When Ba$_8$O(O$_2$)$_7$ (C2/m) is calculated with r2SCAN, the ρ$_{calc}$ is 5.66 g/cm^3, the energy above the lowest-energy combination of other phases is 4 meV atom⁻¹ and the cohesion energy is 4.70 eV per atom.

We ran rev-vdW-DF2 on Y2CI2 (P-3c1) and found that its ρ$_{calc}$ is 5.38 g/cm^3 and its energy above the lowest-energy combination of other phases is 7 meV atom⁻¹.

We ran r2SCAN on the rubidium osmium oxide Rb$_2$OsO$_5$ (Pnma) and found that its ρ$_{calc}$ is 5.01 g/cm^3, its energy above the lowest-energy combination of other phases is 10 meV atom⁻¹ and its cohesion energy is 4.46 eV per atom.

When Sc$_3$HfTaSnB$_8$Sb (P3m1) is calculated with r2SCAN, the ρ$_{calc}$ is 7.29 g/cm^3, the energy above the lowest-energy combination of other phases is 127 meV atom⁻¹, the cohesion energy is 6.26 eV per atom and the density of states at the Fermi energy is 0.19 per eV per atom.